Simulation summary

formula	symmetry	system	theory	remark	result
MgSc14Hf	P4/mmm	-	r²SCAN+SOC	-	DOS within ~0.4 eV of E_F 1.602 states/eV per atom
Fe2PtNi5	R3m	Ru substituting for Fe (next to 6 Fe and 6 Ni), 12.5% Ru	PBEsol	-	DOS within ~0.4 eV of E_F 1.294 states/eV per atom; spin polarisation near the Fermi level -44.08 %; total spin moment m_s of the cell 32.43 Bohr magnetons; maximum local spin moment 2.712 Bohr magnetons
ZrPd14Bi	P4/mmm	neutral Pd vacancy (site 5 of 5), 32-atom cell	SOGGA	-	DOS within ~0.4 eV of E_F 1.030 states/eV per atom
Mn2Fe4PdNi5	P2/m	-	PBEsol	-	DOS within ~0.4 eV of E_F 1.117 states/eV per atom; spin polarisation near the Fermi level 8.99 %; maximum local spin moment 2.629 Bohr magnetons
VSnS2Se2	P-3m1	antimony atom occupying a tin lattice site, 1 out of 4	rev-vdW-DF2	-	DOS within ~0.4 eV of E_F 0.483 states/eV per atom; spin polarisation near the Fermi level 53.65 %; total spin moment m_s of the cell 4.115 Bohr magnetons; maximum local spin moment 1.160 Bohr magnetons
PaP2	P4/nmm	-	TPSS	-	DOS within ~0.4 eV of E_F 0.687 states/eV per atom
TaNb3W3Mo	R3m	V substituting for Ta, 1 in 4	r²SCAN	-	DOS within ~0.4 eV of E_F 0.729 states/eV per atom
Ti3Ta2Al2C3	R3m	zinc atom occupying an aluminum lattice site (next to 6 Al, 3 Ta and 3 Ti), 1 out of 8	r²SCAN	-	DOS within ~0.4 eV of E_F 0.333 states/eV per atom
Sc6FeZn5	C2/m	lutetium atom occupying a scandium lattice site (next to 1 Fe, 6 Sc and 7 Zn), 1 out of 12	PBEsol	-	DOS within ~0.4 eV of E_F 0.696 states/eV per atom
Hf6InN	R-3	phosphorus atom occupying a nitrogen lattice site, 1 out of 4	SOGGA11	-	DOS within ~0.4 eV of E_F 0.857 states/eV per atom
TiPd5Sb	P4/mmm	neutral titanium vacancy, periodic cell with 28 atoms	r²SCAN	-	DOS within ~0.4 eV of E_F 0.336 states/eV per atom
C-type Yb2Si2O7	-	-	r²SCAN	-	DOS within ~0.4 eV of E_F 2.085 states/eV per atom
CoFeNiO4	Imma	zinc atom occupying a nickel lattice site, 1 out of 4	r²SCAN	-	DOS within ~0.4 eV of E_F 0.117 states/eV per atom; spin polarisation near the Fermi level -41.54 %; total spin moment m_s of the cell 26 Bohr magnetons; maximum local spin moment 3.783 Bohr magnetons
Pd6SnBi2	Cm	aluminum atom occupying a tin lattice site, 1 out of 4	r²SCAN+SOC	-	DOS within ~0.4 eV of E_F 0.378 states/eV per atom
Ta4AlC3	P63/mmc	Mg substituting for Ta (6-fold site), 4.17% Mg	r²SCAN	-	DOS within ~0.4 eV of E_F 0.242 states/eV per atom
TiNbGaC	P-3m1	neutral antisite niobium on the gallium sublattice, periodic cell with 32 atoms	r²SCAN	-	DOS within ~0.4 eV of E_F 0.427 states/eV per atom
V4AuSiC2	P-6m2	-	HISS	-	DOS within ~0.4 eV of E_F 0.427 states/eV per atom
Sr2Rh3AgSb4	P-4m2	neutral Rh-on-Sb antisite (site 2 of 3), 30-atom cell	r²SCAN+SOC	-	DOS within ~0.4 eV of E_F 0.613 states/eV per atom
CaPd6In6	C2/m	neutral Ca-on-In antisite (6-fold site), 26-atom cell	BEEF-vdW	-	DOS within ~0.4 eV of E_F 0.469 states/eV per atom
fct CoPt	-	sodium atom occupying a cobalt lattice site, 1 out of 16	PBEsol	-	DOS within ~0.4 eV of E_F 1.125 states/eV per atom; spin polarisation near the Fermi level -54.21 %; total spin moment m_s of the cell 33.92 Bohr magnetons; maximum local spin moment 1.965 Bohr magnetons
ordered Si0.5Sn0.5	I-4m2	-	HSE06	-	DOS within ~0.4 eV of E_F 0.037 states/eV per atom
HfZr2ZnP	Cmc21	-	rVV10+SOC	doubtful: it relaxed to a cell whose proportions differ from the given one's by over 8%	DOS within ~0.4 eV of E_F 0.806 states/eV per atom
Ba5Pt2In	Fmmm	zinc atom occupying an indium lattice site, 1 out of 4	r²SCAN+SOC	-	DOS within ~0.4 eV of E_F 0.748 states/eV per atom
1T'-TaTe2	C2/m	-	LDA	doubtful: a reported test of magnetic order or of stability may not show what is said of it	DOS within ~0.4 eV of E_F 0.412 states/eV per atom
NbPt2S3Te3	Cm	-	HSE06	-	DOS within ~0.4 eV of E_F 0.315 states/eV per atom
NbWS2Se2	P3m1	I substituting for Se (site 3 of 4), 1 in 16	LDA	doubtful: the cells may differ in a second way, such as a distortion that only some of them made, so their differences needn't come from the stated change	DOS within ~0.4 eV of E_F 0.341 states/eV per atom
VCrMnSi	F-43m	neutral Cr vacancy, 32-atom cell	r²SCAN	doubtful	DOS within ~0.4 eV of E_F 0.431 states/eV per atom; spin polarisation near the Fermi level -94.12 %; total spin moment m_s of the cell 16 Bohr magnetons; maximum local spin moment 2.025 Bohr magnetons
D019 MoCo3	-	antimony atom occupying a cobalt lattice site, 1 out of 18	r²SCAN	doubtful	DOS within ~0.4 eV of E_F 0.783 states/eV per atom; spin polarisation near the Fermi level 11.34 %; total spin moment m_s of the cell 10.15 Bohr magnetons; maximum local spin moment 1.154 Bohr magnetons
Zn3GaO4	I-42m	aluminum atom occupying a gallium lattice site, 1 out of 4	r²SCAN	-	DOS within ~0.4 eV of E_F 0.100 states/eV per atom
BaCoGa6	P4/mmm	-	vdW-DF-cx	-	DOS within ~0.4 eV of E_F 0.511 states/eV per atom
CoAuSn6	R-3	iron atom occupying a cobalt lattice site, 1 out of 4	r²SCAN	doubtful	DOS within ~0.4 eV of E_F 0.473 states/eV per atom
La2Rh2Pd4B	P4/mmm	platinum atom occupying a palladium lattice site (13-fold site), 1 out of 16	r²SCAN+SOC	doubtful	DOS within ~0.4 eV of E_F 0.197 states/eV per atom